Ti2Pd2InBi (I-42d); r2SCAN; hole mass (harmonic mean over directions): 0.894 m_e
Ca2MgS3 (Immm); r²SCAN+D3(BJ); hole mass (harmonic mean over directions): 0.536 m_e; median energy of the optical transitions: 7.079 eV
Cu3ScIn2O6 (C2/m); optPBE-vdW (remark: doubtful); hole mass (harmonic mean over directions): 3.200 m_e
ordered Mg0.75Zn0.25S0.75Te0.25 (Pm); HLE17; hole mass (harmonic mean over directions): 0.502 m_e
Ba3AsPS8 (P3m1); r2SCAN; hole mass (harmonic mean over directions): 0.819 m_e; median energy of the optical transitions: 6.707 eV
RhTeBr (P3m1); LDA (remark: doubtful); hole mass (harmonic mean over directions): 1.492 m_e
ordered Sn0.5Ge0.5Sb2Te4 (C2/m); LDA (remark: doubtful: the gap is so narrow that the bands may be inverted); hole mass (harmonic mean over directions): 0.081 m_e
ordered Si0.25Ge0.75SSe (P1); r²SCAN+D3(BJ) (remark: doubtful); hole mass (harmonic mean over directions): 1.327 m_e
Al3InGa6P10 (P1); PBEsol; hole mass (harmonic mean over directions): 0.246 m_e; energy of mixing from In2Ga3P5 and Al2Ga3P5 in the Imm2 structure: 0.192 meV/atom
BaSr2Pb2Nb4O15 (P3m1); mBEEF (remark: doubtful); hole mass (harmonic mean over directions): 1.909 m_e
ordered MgPbTe0.5S0.5Se (P-1); PBEsol; hole mass (harmonic mean over directions): 1.051 m_e; energy of mixing from MgPbSSe and MgPbTeSe in the C2/m structure: 27.44 meV/atom
Ge2PN3 (P21); PBEsol+D3(BJ); hole mass (harmonic mean over directions): 0.531 m_e
Sc2AsPO6 (R3m); PBEsol; hole mass (harmonic mean over directions): 4.300 m_e; shear modulus (Hill average): 27.92 GPa; Young's modulus (Hill average): 76.03 GPa; elastic constant C11: 182.1 GPa; elastic constant C12: 114.1 GPa; elastic constant C13: 60.27 GPa
CsIF6 (R-3); r2SCAN (remark: doubtful); hole mass (harmonic mean over directions): 4.489 m_e
KSnBr3 (Cmcm); HLE16; hole mass (harmonic mean over directions): 0.820 m_e
Ca2SnSe4 (Pbam); r²SCAN+SOC (remark: doubtful); hole mass (harmonic mean over directions): 0.944 m_e